Computed values

formula; system; method; remark; impurity segregation energy with respect to a substitutional lattice site in bulk TiSi2 (negative if bound) [eV]
substitutional Ru on Si sites at the (113) twin boundary of C54-TiSi2; substituting on the most compressed Si site, one solute atom per 0.72 nm², with a the shortest axis and c the longest; r2SCAN meta-GGA; not checked against measurements; -1.01